amorphous HfO2 with 6.7 OH per nm², reaction [C4H9S]* + Hf(MeCp)2Me(OMe) → Me* + [C4H9S]Hf(MeCp)2(OMe) (Hf(MeCp)2Me(OMe) = methoxo(methyl)bis(methylcyclopentadienyl)hafnium) at a full inhibitor layer of butanethiol (bound by BuSH + OH* → C4H9S* + H2O; 3.3 per nm²), less one molecule per cell,, 1.19 nm² cell, gas at 10 Pa; transition-state theory on r²SCAN+rVV10 (remark: not checked against measurements; one patch of a glass that a learned potential made; with estimated vibrations); log10(r_net / s⁻¹) per site at 150 °C, competing reactions neglected: -14.6; log10(r_net / s⁻¹) per site at 250 °C, competing reactions neglected: -11.1; log10(r_net / s⁻¹) per site at 350 °C, competing reactions neglected: -9.2
bare TiN(100), reaction imidazole → C3H3N2* + H* (by C-H scission, on the surface's metal atoms), 1.16 nm² cell, gas at 10 Pa; transition-state theory on rev-vdW-DF2//r²SCAN+rVV10 (remark: this method missed its lab check on sticking probabilities; assumes that the H is carried off; its electronic state is in doubt); log10(r_net / s⁻¹) per site at 150 °C, competing reactions neglected: -0.7; log10(r_net / s⁻¹) per site at 250 °C, competing reactions neglected: -0.5; log10(r_net / s⁻¹) per site at 350 °C, competing reactions neglected: -0.4; log10(r_net / s⁻¹) per site at 450 °C, competing reactions neglected: -0.3
non-crystalline Al2O3 with 7.2 surface OH groups per square nanometer, reaction O-H* + MoO2Br2 → O-MoO2Br* + HBr at a full inhibitor layer of bis(dimethylamino)dimethylsilane (bound by SiMe2(NMe2)2 + H* → SiC4H12N* + C2H7N; 1.8 per nm²), less one molecule per cell,, cell footprint 1.11 nm², gas pressure set to 10 Pa; transition-state theory on rev-vdW-DF2//r²SCAN+rVV10 (remark: not checked against measurements; one patch of a glass that a learned potential made; the slab has a lower form; with estimated vibrations); log10(r_net / s⁻¹) per site at 250 °C, competing reactions neglected: 3.9; log10(r_net / s⁻¹) per site at 400 °C, competing reactions neglected: 2.9; log10(r_net / s⁻¹) per site at 550 °C, competing reactions neglected: 2.2
methylated amorphous SiO2 (a model of SiOCH), with 2.8 Si-CH3 and 1.4 OH per nm², reaction O-H* + MoO2Br2 → O-MoO2Br* + HBr, 1.45 nm² cell, gas at 10 Pa; transition-state theory on optB88-vdW//r²SCAN+rVV10 (remark: r2SCAN+rVV10 missed its lab check on sticking probabilities; one patch of a glass that a learned potential made; the slab may have a lower form); log10(r_net / s⁻¹) per site at 150 °C, competing reactions neglected: -1.5; log10(r_net / s⁻¹) per site at 250 °C, competing reactions neglected: -1.5; log10(r_net / s⁻¹) per site at 350 °C, competing reactions neglected: -1.5; log10(r_net / s⁻¹) per site at 450 °C, competing reactions neglected: -1.4
bare Mo(110), reaction CHO2* → H* + CO2 at a full inhibitor layer of HCOOH (bound by HCOOH → CHO2* + ½ H2; 7.2 per nm²), 1.54 nm² cell; transition-state theory on r²SCAN+rVV10 (remark: this method missed its lab check on layers' densities and losses; a higher saddle may lie on the way); log10(r_net / s⁻¹) per site at 150 °C, competing reactions neglected: -4.9; log10(r_net / s⁻¹) per site at 250 °C, competing reactions neglected: -0.8; log10(r_net / s⁻¹) per site at 350 °C, competing reactions neglected: 1.8; log10(r_net / s⁻¹) per site at 450 °C, competing reactions neglected: 3.6
a-Si3N4 with an areal density of 4.3 per nm² for NH2 and 4.3 per nm² for NH, reaction [C7H5O2]* + MoCl5 → Cl* + [C7H5O2]MoCl4 at a full inhibitor layer of benzoic acid (bound by PhCOOH + NH2* → C7H5O2* + NH3; 4.3 per nm²), cell footprint 1.16 nm², gas pressure set to 10 Pa; transition-state theory on optB88-vdW//r²SCAN+rVV10 (remark: not checked against measurements; from a constrained structure, not a true saddle; its edge-sharing tetrahedra may be unusually reactive; one patch of a glass that a learned potential made; the final products' energy is unknown; the slab has a lower form; with estimated vibrations); log10(r_net / s⁻¹) per site at 250 °C, competing reactions neglected: -36.0; log10(r_net / s⁻¹) per site at 400 °C, competing reactions neglected: -28.4; log10(r_net / s⁻¹) per site at 550 °C, competing reactions neglected: -23.6
bare C54-TiSi2(001), reaction Hf(NMe2)4 → C8H23HfN4* + H* (by C-H scission; Hf(NMe2)4 = tetrakis(dimethylamido)hafnium) at a full inhibitor layer of butylphosphonic acid (bound by BuPO3H2 → PC4H10O3* + H*; 3.8 per nm²), 1.57 nm² cell, gas at 10 Pa; transition-state theory on rev-vdW-DF2//r²SCAN+rVV10 (remark: not checked against measurements; an unconfirmed saddle; assumes that the H is carried off; the slab has a lower form; with estimated vibrations); log10(r_net / s⁻¹) per site at 150 °C, competing reactions neglected: -20.0; log10(r_net / s⁻¹) per site at 250 °C, competing reactions neglected: -17.5; log10(r_net / s⁻¹) per site at 350 °C, competing reactions neglected: -15.9
bare Ru(0001), reaction [C4H9S]* + Ru(dmpd)2 → dmpd* + [C4H9S]Ru(dmpd) (Ru(dmpd)2 = bis(2,4-dimethylpentadienyl)ruthenium) at a full inhibitor layer of butanethiol (bound by BuSH → C4H9S* + ½ H2; 5.7 per nm²), 1.57 nm² cell, gas at 10 Pa; transition-state theory on r²SCAN+rVV10 (remark: not checked against measurements; a surface atom is drawn up, over an unknown barrier; an inhibitor lifts off the surface, over an unknown barrier; from a constrained structure, not a true saddle; the final products' energy is unknown; with estimated vibrations); log10(r_net / s⁻¹) per site at 150 °C, competing reactions neglected: -85.8; log10(r_net / s⁻¹) per site at 250 °C, competing reactions neglected: -70.0; log10(r_net / s⁻¹) per site at 350 °C, competing reactions neglected: -59.1
clean W(110) surface, reaction [C2H3O2]* + AlMe2(OiPr) → Me* + [C2H3O2]AlMe(OiPr)* (AlMe2(OiPr) = isopropoxodimethylaluminium) at a full inhibitor layer of acetic acid (bound by AcOH → C2H3O2* + ½ H2; 7.4 per nm²), cell footprint 1.48 nm², gas pressure set to 10 Pa; transition-state theory on rev-vdW-DF2//r²SCAN+rVV10 (remark: not checked against measurements; a higher saddle may lie on the way; from a constrained structure, not a true saddle; the product can fall back, so it assumes a further step that takes 1 s; with estimated vibrations); log10(r_net / s⁻¹) per site at 150 °C, competing reactions neglected: -22.8; log10(r_net / s⁻¹) per site at 250 °C, competing reactions neglected: -21.4; log10(r_net / s⁻¹) per site at 350 °C, competing reactions neglected: -20.5
non-crystalline Ta2O5 with 4.7 surface OH groups per square nanometer, reaction O-H* + Ru(EtCp)2 → O-Ru(EtCp)* + EtCpH (Ru(EtCp)2 = bis(ethylcyclopentadienyl)ruthenium), cell footprint 1.27 nm², gas pressure set to 10 Pa; transition-state theory on HSE06-D3(BJ)//r²SCAN+rVV10 (remark: r2SCAN+rVV10 missed its lab check on sticking probabilities; one patch of a glass that a learned potential made; the slab has a lower form); log10(r_net / s⁻¹) per site at 150 °C, competing reactions neglected: -9.5; log10(r_net / s⁻¹) per site at 250 °C, competing reactions neglected: -4.9; log10(r_net / s⁻¹) per site at 350 °C, competing reactions neglected: -3.6; log10(r_net / s⁻¹) per site at 450 °C, competing reactions neglected: -3.4
hydroxylated monoclinic ZrO2(-111) facet bearing 4.5 bridging OH groups per square nanometer, reaction MoCl5 → MoCl4* + Cl* at a full inhibitor layer of (dimethylamino)trimethylsilane (bound by SiMe3(NMe2) + H* → SiC3H9* + C2H7N; 3.0 per nm²), less one molecule per cell,, cell footprint 1.33 nm², gas pressure set to 10 Pa; transition-state theory on rev-vdW-DF2//r²SCAN+rVV10 (remark: not checked against measurements; other bonds change too; the product can fall back, so it assumes a further step that takes 1 s; with estimated vibrations); log10(r_net / s⁻¹) per site at 250 °C, competing reactions neglected: -1.0; log10(r_net / s⁻¹) per site at 400 °C, competing reactions neglected: -2.8; log10(r_net / s⁻¹) per site at 550 °C, competing reactions neglected: -4.8
wurtzite CoO(0001) with 5.7 bridging OH per nm² (a model of native cobalt oxide), reaction [C2H3O2]* + MoCl5 → Cl* + [C2H3O2]MoCl4* at a full inhibitor layer of acetic acid (bound by AcOH + OH* → C2H3O2* + H2O; 5.7 per nm²), cell footprint 1.40 nm², gas pressure set to 10 Pa; transition-state theory on rev-vdW-DF2//r²SCAN+rVV10 (remark: not checked against measurements; from a constrained structure, not a true saddle; its electronic state is in doubt; other bonds change too; the adsorbed precursor is ionized, so this holds only at about one per cell; the product can fall back, so it assumes a further step that takes 1 s; this method nearly closes the oxide's gap; with estimated vibrations); log10(r_net / s⁻¹) per site at 250 °C, competing reactions neglected: -10.2; log10(r_net / s⁻¹) per site at 400 °C, competing reactions neglected: -10.9; log10(r_net / s⁻¹) per site at 550 °C, competing reactions neglected: -11.3